{"compound": "ZrO2 + 6.25 at.% Mg + 12.5 at.% Ta (cation basis), orthorhombic Pbca, antipolar", "system": "zero external stress, random alloy modelled by one Zr26Ta4Mg2O64 SQS", "method": "r²SCAN+rVV10", "Q_Bader(Ta), mean [e]": 3.03, "Q_Bader(Zr), mean [e]": 2.69, "Q_Bader(Mg), mean [e]": 1.78, "Q_Bader(O), mean [e]": -1.34}
{"compound": "HfO2", "space_group": "Pca21", "system": "vacancy of Hf next to interstitial H, charge -1, C1 symmetry, local vibrational mode: the 3rd highest of 3, mainly a stretch of O-O", "method": "HSE06 at r²SCAN's lattice", "remark": "its lab check passed, but had no case like this", "harm. freq. [cm⁻¹]": 939}
{"compound": "reaction Al(CH3CH(CH2)CH3)3Cl* + Ni(tmeda)Cl* → Ni(CH3CH(CH2)CH3)(tmeda)Cl* + Al(CH3CH(CH2)CH3)2Cl* on Al-terminated Ni2Al3(10-11)", "system": "tmeda: tetramethylethylenediamine", "method": "RPBE//rev-vdW-DF2", "remark": "only an estimate, as no saddle converged; further bonds break past the saddle", "activation barrier with respect to the separately adsorbed reactants [eV]": 2.94}
{"compound": "the reaction HI* → H* + I* on Ru(0001) precovered with 1.3 dmpd per nm²", "system": "1.59 nm² cell, dmpd: 2,4-dimethylpentadienyl", "method": "optB88-vdW//rev-vdW-DF2", "remark": "not checked against measurements; an adsorbed state may be short-lived", "ΔrE for separately adsorbed species [eV]": -2.23}
{"compound": "the reaction 3 MoO2Cl2(g) + (CH3)3CNH2(g) → MoN(s) + 2 MoOCl3(g) + 4 CO(g) + 11/2 H2(g)", "method": "optB88-vdW//rev-vdW-DF2", "remark": "this method missed its lab check, putting depositions too far uphill", "reaction energy from total electronic energies [eV]": 8.57, "Gibbs free energy of reaction at 200 °C and 1 bar partial pressure of each gas [eV]": 2.22, "Gibbs free energy of reaction at 300 °C and 1 bar partial pressure of each gas [eV]": 1.17, "Gibbs free energy of reaction at 400 °C and 1 bar partial pressure of each gas [eV]": 0.12}
{"compound": "(001)-oriented monoclinic HfO2 between (001)-oriented Ti3AlC electrodes", "system": "Hf atom (bonded to 4 O at 1.96 to 2.47 Å, 1 Cl at 2.95 Å, 1 Al at 2.99 Å and 1 Ti at 3.24 Å; bonded to the added Cl; 2.6 Å into the monoclinic HfO2(001) from the electrode's outer plane) at Cl on O's site (2.2 Å into the monoclinic HfO2(001) from the electrode's outer plane) in a stack", "method": "PBEsol ΔSCF on r²SCAN geometries", "remark": "atoms' shifts narrowly missed their lab check; one small model of the interface; the stack's own moments are left out; a final state screened by an electron from the metal, up to 1 eV under the poorly screened one; the oxide's binding energies are probably too high", "Hf 4f chemical shift with respect to HfF4 vapour (solid's binding energy from the Fermi level, vapour's from the vacuum level) [eV]": -8.85}
{"compound": "CH3OH* + F* → CH3O* + HF* on Ir(100)", "method": "optB88-vdW//rev-vdW-DF2", "remark": "the same calculation in rev-vdW-DF2 missed its lab check; a lower minimum lies just before the saddle; the top lies below the separated reactants or products", "activation barrier with respect to the separately adsorbed reactants [eV]": -0.06}
{"compound": "a-In–Ga–Zn–O with cation ratio In:Ga:Zn = 2:1:3", "system": "Zn atom (bonded to 4 O; 3.13 Å from the defect) at an O vacancy holding two H (charge +2; as one H on metal and a hydroxyl; the missing O was bonded to 1 Ga and 3 Zn; nearest metals Zn at 1.9 Å, Zn at 2.0 Å, Zn at 2.3 Å, Ga at 3.1 Å and Zn at 3.4 Å)", "method": "LAK on r²SCAN geometries", "remark": "such values missed their lab check; a learned potential made the glass", "⁶⁷Zn quadrupole coupling C_Q (eQV_zz/h) [MHz]": 15.5}
{"compound": "unsupported 12-cation-layer (011) slab cleaved from ferroelectric o-ZrO2 (Pca21)", "system": "polar axis ∥ c, adsorbate-free", "method": "r²SCAN+rVV10", "remark": "not checked against measurements; it may have no barrier to the lower form; only metastable", "difference in vacuum energy level, positively poled face minus negatively poled face [eV]": -2.31}
{"compound": "Al(C2H5)I2* → Al(C2H5)I* + I* over the clean Al-terminated D023-ZrAl3(110) surface", "method": "harmonic transition-state theory on r²SCAN+rVV10//rev-vdW-DF2", "remark": "the same calculation in rev-vdW-DF2 missed its lab check on barriers", "log10(kf/s⁻¹) at 200 °C": 11.6, "log10(kf/s⁻¹) at 300 °C": 11.7, "log10(kf/s⁻¹) at 400 °C": 11.9, "common logarithm of the rate constant of the back reaction in s⁻¹ per site, at 300 °C and unit coverages": 9.1, "log10 of the reaction probability per gas-surface collision at 300 °C": 0.0}
{"compound": "In2O3 with an amorphous structure", "system": "O atom (bonded to 4 In; to 3 In without the defect; 2.19 Å from the defect) at interstitial H (charge -1; as a hydroxyl; nearest metals In at 2.4 Å, In at 2.6 Å, In at 2.6 Å, In at 2.9 Å and In at 2.9 Å)", "method": "r2SCAN meta-GGA", "remark": "such values missed their lab check; a learned potential made the glass; it may ionize in a larger cell; metals trap two of the electrons, and in HSE06 such forms are almost never as stable as charge +1; includes a lasting rearrangement of the glass", "¹⁷O quadrupole coupling C_Q (eQV_zz/h) [MHz]": -3.11, "asymmetry parameter η of the electric field gradient tensor": 0.69}
{"compound": "a free-standing (-111) film of 6 cation layers cut from monoclinic (P21/c) HfO2", "system": "with 2 H2O taken up on each face, doped with 2 Al for Hf and 1 O vacancy per 44 Å² cell, dopants in the middle layers", "method": "LDA on r²SCAN+rVV10 geometries", "remark": "not checked against measurements; sensitive to the arrangement of H", "absolute difference in vacuum-level step between the doped and undoped films [eV]": 0.04}
{"compound": "Si(100)-(2×1), with one H on each dimer atom", "system": "etch step (*Si)2(*SiH)SiH + Br(g) → (*Si)2(*SiH)Si• + HBr(g) (Br• taking H), 1.18 nm² cell", "method": "RPBE//r²SCAN+rVV10", "remark": "r2SCAN+rVV10 missed its lab check on barriers; a barrierless path may exist; a lower path may exist; semilocal DFT tends to lower or remove radicals' barriers; the product is barely a minimum; the saddle may be that of another motion", "Ea,rev (from adsorbed products) [eV]": -0.01, "maximum energy increase from any state to any later state along the reaction path, counting desorption [eV]": 0.08}
{"compound": "HfN", "space_group": "Fm-3m", "system": "free-standing wire, 0.6 nm across and running along [110],, 8-atom Hf4N4 repeat unit", "method": "r2SCAN meta-GGA", "remark": "this method missed its lab check on elements' work functions; magnetic here, unlike the bulk, perhaps spuriously", "workfunction ϕ [eV]": 3.37}
{"compound": "sinoite (Si2N2O)", "system": "boron–boron complex (BSi–BSi), charge -1, spin 1/2, about C1 symmetry, nucleus: O with 2 Si at 1.62 to 1.63 Å, 2.82 Å from the atom with the most spin", "method": "HSE06 hybrid DFT", "¹⁷O Fermi contact term [MHz]": -3.64, "anisotropic part b of the ¹⁷O hyperfine interaction (A∥ = a_iso + 2b) [MHz]": -3.08, "electric quadrupole interaction constant eQV_zz/h of O-17 [MHz]": -5.54, "ηQ": 0.09, "net unpaired spin inside the atomic Voronoi polyhedron [electrons]": 0.016, "l = 0 projected spin population in the atom's PAW sphere [electrons]": 0.001}
{"compound": "WNi4", "space_group": "I4/m", "method": "LAK", "remark": "not checked against measurements", "ρ₀λ product along a (constant mean free path approximation) [×10⁻¹⁶ Ω m²]": 15.7, "ρ₀λ product along c (constant mean free path approximation) [×10⁻¹⁶ Ω m²]": 8.72, "product of bulk resistivity and electron mean free path, averaged over current directions, with constant mean free path [×10⁻¹⁶ Ω m²]": 12.4}